Calculated properties

## Ga vacancy near the Al2SiO5/GaN(0001) interface, depth 4.1 Å in GaN, interface 2 = N-polar (000-1) GaN meeting Al2SiO5, 4 N nearest neighbours
TASK results
remark: one site in one model; the defect moves or rebonds away from this site; includes a wider rearrangement of the stack; not converged with the cell's size; an unsure charge correction; the same calculation in HSE06 missed its lab check
spacing of the (q/q−1) and (q+1/q) charge transition levels, U_eff = ε(q/q−1) − ε(q+1/q), at q = +3: 0.13 eV

## IGZO (space group P2/m, monoclinic), N substitutional on O complexed with a Zn-on-Ga antisite, cation-ordered model, O sublattice site surrounded by 2 Ga + 2 Zn at 1.99 Å on average, spin moment 2 μB at charge +2 and 1 μB at charge +1, higher-energy local minimum at charge +2
DD-r²SCAN + one-dimensional multiphonon theory with HSE06 coupling results
remark: one charge is never the lowest (negative U); from an extrapolated curve; other routes probably dominate; such values missed their lab check badly, and real capture can be far faster
direct multiphonon-emission cross section for valence-band hole capture at 300 K, q = +1: 5.3e-20 cm²